compound	space group	functional	energy of formation [eV per atom]	experimental value
W	Im-3m	r2SCAN meta-GGA	0.0	-
RaCu2O4	#65	HSE06 hybrid DFT	-1.2	-
Au3ZnGa3	#160	GGA-PBEsol	-0.2	-
MoSi12As6	#148	r2SCAN meta-GGA	0.1	-
Sr2OsMoO6	#14	r²SCAN+U	-2.4	-
VSi2	F222	r2SCAN meta-GGA	-0.5	VSi2 (P6222): formation enthalpy = -122 kJ/mol (298 K, Knudsen effusion mass spectrometry)
Ta2Ru4CdGe	#141	r²SCAN+rVV10	-0.4	-
CaHg(O2)2	#14	HSE06 hybrid DFT	-0.9	-